Simulation summary

Crystal; Space group; System; Method; Remark; Defect formation energy [eV]
InGaS2; P-3m1; neutral S-on-Ga antisite, under +0.75% of biaxial strain in the (0001) plane, 32-atom cell, from the pure elements; PET-OMAD-S+D3(BJ) (machine-learned potential); -; 1.8
NiCoSi4; R-3m; neutral Co vacancy, 24-atom cell, from the pure elements; LDA; doubtful: it includes the strain energy of another functional's geometry; 3.4
rhombohedral Ga2PAs; R3m; neutral V_{As} (site 1 of 2), 32-atom supercell, referenced to the pure elements; PBEsol; doubtful: it includes the strain energy of another functional's geometry; 2.6
trigonal TiSn2Se6; P-3m1; neutral Li_{i}, 36-atom supercell, referenced to the pure elements; r2SCAN; doubtful: it includes the strain energy of another functional's geometry; -1.6
pyrite-type platinum diphosphide; Pa-3; neutral V_{Pt}, supercell of 24 atoms, under platinum-rich conditions; PBEsol; -; 6.3
zinc-blende gallium bismide; -; neutral V_{Bi}, supercell of 32 atoms, under gallium-rich conditions; PBEsol; -; 2.3
tetragonal MgCdTe2; P-4m2; neutral Cd_{Mg}, 32-atom supercell, referenced to the pure elements; r2SCAN; -; 1.0
monoclinic titanium orthosilicate; P2; neutral V_{Ti} (site 2 of 2), 36-atom supercell, referenced to the pure elements; MACE-MPA-0 (machine-learned potential); -; 16.3
Co2GeSi; P21; neutral Ge vacancy (next to 7 Co, 3 Ge and 3 Si), 32-atom cell, from the pure elements; PBE; doubtful: it includes the strain energy of another functional's geometry; 1.3
trigonal Co2Al; P-3m1; neutral V_{Al}, supercell of 36 atoms, under aluminum-rich conditions; LDA; doubtful: it includes the strain energy of another functional's geometry; 3.6
Fe3CoB4; Amm2; neutral C interstitial, 24-atom cell, from the pure elements; PET-OMat-S (machine-learned potential); -; 3.3
monoclinic AgAl6; C2/m; neutral Ag_{Al} (next to 3 Ag and 9 Al), supercell of 28 atoms, under aluminum-rich conditions; PBE; doubtful: it includes the strain energy of another functional's geometry; -0.2